Computed values

crystal & symmetry & case & functional & remark & theoretical band gap [eV] & expt. \\
\hline
MnFe$_{4}$ & #166 & (0001) surface, 12.1 Å film & optPBE-vdW & - & 0.00 & - \\
InS & #2 & - & HSE06+D3 & doubtful: it relaxed to a cell whose proportions differ from the given one's by over 8% & 2.51 & InS (orthorhombic, Pnnm): band gap 2.07 eV (4.2 K) \\
Al$_{2}$TeSe$_{4}$ & #87 & (101) surface, 9.7 Å film & HSE06 & - & 2.34 & - \\
H$_{6}$SeSBr$_{2}$ & #160 & - & DD-r2SCANH & - & 6.46 & - \\
Fe$_{6}$Co$_{5}$Ni & #164 & (10$\bar{1}$0) surface, 6.9 Å film & HSE06 & - & 0.00 & - \\
MgAg$_{2}$TiSe$_{4}$ & #82 & (100) surface, 8.9 Å film & HSE06 & - & 2.02 & - \\
Y4Ag4Se3STe4 & Cm & - & HSE06 & - & 2.36 & - \\
NbMnNiAl & #216 & - & HSE06 & - & 0.00 & - \\
RbCaCO3F & P-6m2 & (11-20) surface, 5.1 Å film & HSE12 & - & 5.79 & - \\
LuScTa$_{2}$O$_{8}$ & #3 & - & B1WC & - & 5.60 & - \\
Sc$_{3}$Zr$_{2}$N$_{4}$ & #166 & (10$\bar{1}$1) surface, 5.5 Å film & LDA & - & 0.00 & - \\
CaLa$_{2}$Ag$_{6}$ & #191 & (10$\bar{1}$0) surface, 14.3 Å film & r2SCAN & - & 0.00 & - \\